Computed values

When MgBe₃Se₄ [P4̄3m] is calculated with AM05 (remark: doubtful: it includes the strain energy of another functional's geometry), the ΔH_mix relative to MgSe (F4̄3m) and BeSe (F4̄3m) is 74.78 meV atom⁻¹.